compound, case, method, remark, result
Pm-3m KTaO3(110) on R-3m Bi2Te3(0001), -, r2SCAN+rVV10, -, shortest interatomic distance across the interface 3.54 Å
hydrogen interstitial at the interface between TiN(001) and InP(001), 1.43×10¹⁴ atoms/cm², HSE06, the contact is strongly strained; an idealized interface; the same calculation in r2SCAN failed its lab check on Si and Ge, relative energy of the interface interstitial (main interface site as zero) 0.00 eV; energy change on moving from the main interface site to an interstitial site in the interior of TiN 2.72 eV
film of Nb2Se3(10-1) [P2_1/m] on BaTiO3(110) [P4mm], -, r2SCAN+rVV10, this method failed a lab check: work of separation, work of separation W_sep 0.69 J m⁻²
"CdS(100) [F-43m] on a CdSe(100) [F-43m] substrate, coincidence cell 4", -, r2SCAN+rVV10, -, valence-band edge of CdS above that of CdSe -0.44 eV
film of TaB2(10-11) [P6/mmm] on CaF2(110) [Fm-3m], -, r2SCAN+rVV10, -, shortest interatomic distance across the interface 2.14 Å; interface dipole Δ 2.23 eV
film of Si3Ge(112) [P-4m2] [diamond structure (110)] on AlInP2(112) [P-4m2] [zincblende (110)], -, r2SCAN+rVV10, -, ideal work of separation 2.41 J m⁻²; shortest interatomic distance across the interface 2.29 Å; interface dipole Δ 0.32 eV
film of TbZn(110) [Pm-3m] on GaS(0001) [P6_3/mmc], -, r2SCAN+rVV10 with HSE06 band edges, this method failed a lab check: a barrier's change between two metals on one substrate; 4f levels left out, n-type SBH 0.78 eV; p-type SBH 1.50 eV
GaN(0001)/Ho interface, -, r2SCAN with HSE06 band edges, this method failed its lab check; 4f levels left out, n-type SBH 0.93 eV; p-type SBH 2.22 eV
GaN(0001)/ErAu interface, -, r2SCAN with HSE06 band edges, this method failed its lab check; 4f levels left out, n-type SBH 1.14 eV; p-type SBH 2.02 eV
BaAgSb(0001) [P6_3/mmc] on an AlAs(111)A [F-43m] substrate, -, r2SCAN+rVV10 with HSE06 band edges, -, valence-band edge of BaAgSb above that of AlAs 1.53 eV; conduction-band edge of BaAgSb above that of AlAs -0.10 eV
β-Ga2O3(001)/ScAg4 interface, -, r²SCAN, -, interface energy per unit area -2.40 J m⁻²
ZnO(10-10)/PtSi interface, -, r²SCAN, -, interface energy per unit area 0.18 J m⁻²
film of La(111) [Fm-3m] on RuGa2(010) [Fddd], -, r2SCAN+rVV10, -, shortest interatomic distance across the interface 2.65 Å; interface dipole Δ -1.51 eV
substitutional O on the N site at the Al0.25Ga0.75N/GaN(0001) interface, 2.85×10¹⁴ atoms/cm², r²SCAN, -, interfacial segregation energy relative to bulk GaN 0.03 eV; interfacial segregation energy relative to bulk Al0.25Ga0.75N 0.01 eV; E(dopant in Al0.25Ga0.75N) − E(dopant in GaN) 0.01 eV
AlN(0001)/ScP interface, -, r²SCAN, -, interface energy per unit area 2.05 J m⁻²
film of Co2FeAl(111) [Fm-3m] on Ni3Sn4(20-1) [C2/m], -, r2SCAN+rVV10, -, work of separation W_sep 3.59 J m⁻²; shortest interatomic distance across the interface 2.33 Å; contact potential difference Φ(Co2FeAl) − Φ(Ni3Sn4) -0.37 eV